Computed values

1. C30H38O6 [P-1]: r²SCAN+rVV10 formation energy -0.23 eV/atom
2. LiLuCuAl [F-43m]: DFT (r2SCAN) formation energy -0.35 eV/atom
3. Rb₂Zn₃Se₄ (rubidium zinc selenide) [Ibam]: r²SCAN+rVV10 formation energy -1.07 eV/atom
4. Fe2Co4AlSi [R-3m]: DFT (r2SCAN) formation energy -0.43 eV/atom
5. RbNaNpF₆ (rubidium sodium neptunium fluoride) [P-31c]: DFT (r2SCAN) formation energy -3.56 eV/atom
6. Mg2Ga6Ge [Immm]: DFT (r2SCAN) formation energy 0.04 eV/atom
7. LuNiSi3 [Cmmm]: DFT (r2SCAN) formation energy -0.67 eV/atom
8. LiFeF₅ (lithium iron fluoride) [C2/c]: r²SCAN+U formation energy -2.45 eV/atom
9. Ca-Au-Zn compound Ca₆AuZn₅ [Cmmm]: DFT (r2SCAN) formation energy -0.33 eV/atom
10. V-Ru-Rh compound V₃RuRh₆ [P2₁/m]: DFT (r2SCAN) formation energy -0.36 eV/atom
11. CsCoRe₂O₈ (cesium cobalt rhenium oxide) [C2/m]: r²SCAN+U formation energy -1.85 eV/atom
12. Ir₂Ge₃ (iridium germanide) [R-3c]: DFT (r2SCAN) formation energy -0.24 eV/atom
13. HfZrCO [R3m]: DFT (r2SCAN) formation energy -1.94 eV/atom
14. Mg-Ru-Al compound MgRuAl [I4mm]: DFT (r2SCAN) formation energy -0.37 eV/atom
15. Ba2AuHfTe5 [Cmc21]: r²SCAN+rVV10 formation energy -1.23 eV/atom
16. Hf-Pd-In compound Hf₂Pd₂In [P4/mbm]: DFT (r2SCAN) formation energy -0.68 eV/atom
17. K₂ScU₃O₁₁ (potassium scandium uranium oxide) [C2/c]: r²SCAN+U formation energy -3.25 eV/atom
18. La-Ag-Zn-Al compound LaAgZn₂Al [Imm2]: DFT (r2SCAN) formation energy -0.36 eV/atom
19. Lu-Ru-Ga compound LuRuGa₂ [P2₁/m]: DFT (r2SCAN) formation energy -0.60 eV/atom
20. TlMn₂Cl₅ (thallium manganese chloride) [Cmcm]: r²SCAN+U+rVV10 formation energy -1.50 eV/atom
21. Hf₃PtAl₃Ge₂ (hafnium platinum aluminum germanide) [P-62m]: DFT (r2SCAN) formation energy -0.70 eV/atom
22. Tl5AsSe4Br2 [Amm2]: r²SCAN+rVV10 formation energy -0.50 eV/atom
23. AgZrTiS₄ (silver zirconium titanium sulfide) [Imm2]: DFT (r2SCAN) formation energy -1.38 eV/atom
24. Ca2NiPtN [P4/mmm]: DFT (r2SCAN) formation energy -0.80 eV/atom